Simulation summary

a free-standing (101) film of 3 cation layers cut from tetragonal (P42/nmc) HfO2 (indexed on a 3.6 × 3.6 × 5.2 Å cell, with 4 H2O taken up on each face per 45 Å² cell) was studied in r²SCAN+rVV10 (remark: not checked against measurements; it may have no barrier to the lower form; only metastable), where its cation layer 1 effective coordination number (layers numbered from the surface, mean of top and bottom) equals 6.0 and its cation layer 2 effective coordination number (layers numbered from the surface, mean of top and bottom) equals 6.4.
Within r²SCAN+rVV10, a free-standing (011) film of 8 cation layers cut from polar orthorhombic (Pca21) ZrO2 (polar axis c, with 1 × (O replaced by 2 Cl) on each face per 38 Å² cell, faces named by its polarization as cut) (remark: not checked against measurements; the film left that phase as it relaxed, and what it became depends on the search) is found to have a CN_eff (cation layer 1 from the polarization's positive face) of 5.8, a CN_eff (cation layer 2 from the polarization's positive face) of 6.8, a CN_eff (cation layer 3 from the polarization's positive face) of 6.4, a CN_eff (cation layer 4 from the polarization's positive face) of 6.4, a CN_eff (cation layer 5 from the polarization's positive face) of 6.4 and a CN_eff (cation layer 6 from the polarization's positive face) of 6.4.